formula & symmetry & system & functional & remark & result \\
\hline
HoCoIn5 & P4/mmm & - & r2SCAN+SOC & - & DOS within ~0.4 eV of E$_F$ 0.577 states/eV per atom; largest on-site spin moment 3.495 Bohr magnetons; magnitude of the largest atomic orbital magnetic moment 1.666 Bohr magnetons \\
NiPV & P$\bar{6}$2m & Ni-site Ag (Ag$_{Ni}$), 1 in every 9 substituted & DFT (LDA) & doubtful: the average over energy may be far from the value at the Fermi level itself, and can even change the other way & DOS within ~0.4 eV of E$_F$ 0.945 states/eV per atom \\
UV2O6 & P-31m & - & DFT-PBEsol & doubtful & DOS within ~0.4 eV of E$_F$ 0.746 states/eV per atom; near-E$_F$ spin polarization 86.14 % \\
HfZr3Bi4 & Pmmn & - & DFT-r2SCAN & - & DOS within ~0.4 eV of E$_F$ 0.549 states/eV per atom \\
P$_2$Pd$_2$Zr & P$\bar{3}$m1 & neutral antisite P on the Pd sublattice (P$_{Pd}$), calculated in a cell of 30 atoms & DFT-PBEsol & - & DOS within ~0.4 eV of E$_F$ 0.478 states/eV per atom \\
CrMn2Pt & P4/mmm & neutral Pt vacancy, 32-atom cell & DFT-r2SCAN & - & DOS within ~0.4 eV of E$_F$ 0.978 states/eV per atom; near-E$_F$ spin polarization 23.41 %; largest on-site spin moment 4.085 Bohr magnetons \\
TaNb3VN5 & Amm2 & - & DFT-r2SCAN & - & DOS within ~0.4 eV of E$_F$ 0.146 states/eV per atom \\
Ge$_3$Te$_4$ & C2/m & - & mTASK & - & DOS within ~0.4 eV of E$_F$ 0.342 states/eV per atom \\